MgSnO3 in R3c, (11-23) surface by r2SCAN meta-GGA (remark: may be polar) => surface energy γ 2.0 J/m2
ZrTa3N6 in P2_1/m by r2SCAN meta-GGA => net spin moment 0.0 Bohr magnetons per atom
Ta3O7F in Cmmm by r2SCAN meta-GGA => volume 12 A^3/atom
LiIr2O6 in P321 by r2SCAN meta-GGA => volume 10 A^3/atom